Crystal; System; Theory; Remark; Base-10 logarithm of the equilibrium fractional coverage of the intact adsorbate at 250 °C, without reactions
amorphous Ta2O5 with 4.7 OH per 100 Å² of surface; "H2 adsorbed on a full inhibitor layer of acetylacetone (enol) (bound by Hacac + OH* → C5H7O2* + H2O; 3.1 per nm²), 1.27 nm² slab cell, gas phase at 10 Pa"; transition-state theory on r2SCAN+rVV10; "this method missed its lab check on layers' densities and losses; one patch of a glass that a learned potential made; the slab has a lower form"; -7.3